- hydroxylated (1̄11) surface of monoclinic ZrO₂ with 4.5 bridging OH groups per nm², Hf atom (bonded to 4 F, and to 2 O of the surface) of intact adsorbed HfF4, surface coverage 0.75 nm⁻²: r²SCAN+rVV10 (remark: a bond of the surface opens) min. Hf-F bond distance 1.92 Å, distance from Hf to its farthest bonded F neighbor 2.04 Å, min. Hf-O bond length (to surface) 2.14 Å, length of the longest bond from hafnium to surface oxygen 2.17 Å, height along the surface normal, measured from the adsorbate-free slab's topmost heavy atom 1.2 Å